r²SCAN+D3(BJ) predicts that a neutral silver vacancy in tetragonal intermetallic AuAgIn (I4mm, #107) (27 atoms per supercell, pure elements as reference) has a formation energy of 0.2 eV. r²SCAN+D3(BJ)-ATM gives monoclinic magnesium cadmium zinc oxide Mg₃Cd₂Zn₃O₈ (Pm, #6) a calculated widest DOS gap near the Fermi level E_F of 1.224 eV and a calculated energy gap between occupied and unoccupied states of 1.224 eV. HSE03 predicts that monoclinic Ge₉C (Cm, #8) has a N(E) within ~0.4 eV of E_F of 0.038 states/eV per atom. r²SCAN+SOC predicts that platinum substituting for magnesium in antifluorite dimagnesium silicide (site fraction 1/16) (remark: doubtful: it includes the strain energy of another functional's geometry) has a substitution energy of 0.2 eV. HISS+SOC gives a (010)-oriented monoclinic Pb₃Sn₂S₂Te₃ surface (Cm, #8) (6.5 Å thick film) an E_vac − E_VBM of 4.7 eV. DFT-r2SCAN gives N substituting for P (site 1 of 2) in SrV2P4O14 (P-1) (1 in 8) a calculated widest DOS gap near the Fermi level E_F of 0.751 eV and a calculated energy gap between occupied and unoccupied states of 0.204 eV. rMS-RPBEl predicts that a 2D form of orthorhombic WSSe (Pnma, #62) (1 monolayer) has an electron affinity χ of 3.5 eV. BEEF-vdW predicts that a (110)-oriented tetragonal intermetallic Pt₂Au surface (I4/mmm, #139) (9.9 Å thick film) has a vacuum work function of 5.8 eV. DFT-r2SCAN gives monoclinic intermetallic Ca₂GaAl₂ (C2/m, #12) a calculated bandgap energy of 0.0 eV. DFT-r2SCAN gives a (010)-oriented orthorhombic beryllium zinc telluride BeZnTe₂ surface (Pna2₁, #33) (8.2 Å thick film) a γ_surf of 0.3 J/m2. OFR2 predicts that a neutral In-on-La antisite (8-fold site) in La3YIn4 (P4/mmm) (32-atom cell) has a N(E) within ~0.4 eV of E_F of 0.750 states/eV per atom. DFT-r2SCAN gives orthorhombic cadmium zinc selenide Cd₃Zn₅Se₈ (Pmm2, #25) an a-axis lattice constant of 4.108 angstrom, a unit-cell parameter b of 4.108 angstrom and a lattice parameter c of 23.60 angstrom. DFT-r2SCAN predicts that the (11-20) surface of CuPbF6 (R-3) (10.8 Å film) has a γ_surf of 0.6 J/m2. vdW-DF2 predicts that a (112̄0)-oriented rhombohedral Ge₄C surface (R3̄m, #166) (3.7 Å thick film) has a vacuum work function of 4.9 eV. HLE17 gives copper substituting for silicon in orthorhombic silicon(IV) sulfide (Ibam, #72) (site fraction 1/12) a total spin moment per cell of 0.988 μ_B and a largest local magnetic moment (spin contribution) of 0.145 μ_B. DFT-r2SCAN gives a (100)-oriented monoclinic intermetallic MgLa₂Y surface (C2/m, #12) (10.5 Å thick film) a vacuum work function of 3.1 eV. PET-OMAD-S (machine-learned potential) predicts that a (110)-oriented monoclinic AuSbTe surface (C2/c, #15) (4.2 Å thick film) has a γ_surf of 0.2 J/m2. DFT-PBEsol predicts that the (110) surface of Sc5PtAu4 (P4/mmm) (7.1 Å film) has a calculated bandgap energy of 0.0 eV. DFT-r2SCAN predicts that a (001)-oriented monoclinic barium metatitanate surface (C2/c, #15) (5.9 Å thick film) has a γ_surf of 0.6 J/m2. DFT-HSE06 gives Cd substituting for Al in Ag2Zn3Al2 (C2/m) (1 in 8) a N(E) within ~0.4 eV of E_F of 0.269 states/eV per atom. rMS-RPBEl predicts that arsenic substituting for nitrogen (next to 2 Nb and 3 Ta) in trigonal tantalum niobium nitride TaNbN₂ (P321, #150) (site fraction 1/18) has a N(E) within ~0.4 eV of E_F of 0.156 states/eV per atom. DFT-PBEsol gives orthorhombic Ca₇Sn₂GeN₂ (Cmmm, #65) a N(E) within ~0.4 eV of E_F of 0.212 states/eV per atom. HSE12s predicts that a (010)-oriented monoclinic calcium zinc arsenide CaZnAs surface (C2/m, #12) (6.3 Å thick film) (remark: doubtful: it includes the strain energy of another functional's geometry) has a γ_surf of 0.7 J/m2. DFT (LDA) predicts that a neutral ruthenium vacancy (site 7 of 7) in monoclinic intermetallic MoRu₇Co₂ (Cm, #8) (30-site supercell) has a N(E) within ~0.4 eV of E_F of 1.091 states/eV per atom. r²SCAN+D4 gives a neutral indium-on-arsenic antisite defect (site 1 of 2) in orthorhombic In₄NAs₃ (Amm2, #38) (32 atoms per supercell, pure elements as reference) a formation energy of 1.7 eV. DFT-r2SCAN predicts that lead substituting for lithium (site 2 of 3) in monoclinic trilithium niobate (P2/c, #13) (site fraction 1/12) has a substitution energy of 6.1 eV. DFT-r2SCAN gives the (100) surface of Sr2CuCrO3S (P4/nmm) (3.9 Å film) a largest local magnetic moment (spin contribution) of 2.419 μ_B. DFT (LDA) predicts that orthorhombic intermetallic WPt₂ (Immm, #71) has a N(E) within ~0.4 eV of E_F of 0.520 states/eV per atom. r²SCAN50 predicts that monoclinic Ga₆Al₉As₂P₁₀Sb₃ (C2, #5) (near pair) (remark: doubtful: it includes the strain energy of another functional's geometry) has a defect–defect interaction energy (negative if attractive) of 0.044 eV. BLYP gives neutral interstitial hydrogen in monoclinic cadmium zinc telluride Cd₅ZnTe₆ (Pm, #6) (24 atoms per supercell, pure elements as reference) (remark: doubtful: it includes the strain energy of another functional's geometry) a formation energy of 1.9 eV. PBEsol+SOC predicts that a neutral gold vacancy in tetragonal intermetallic NbAu₂ (I4/mmm, #139) (27-atom cell, Nb-rich growth conditions) has a formation energy of 1.6 eV. rev-vdW-DF2 predicts that silicon substituting for germanium (8-fold site) in tetragonal strontium germanide Sr₅Ge₃ (I4/mcm, #140) (site fraction 1/12) has a N(E) within ~0.4 eV of E_F of 0.543 states/eV per atom.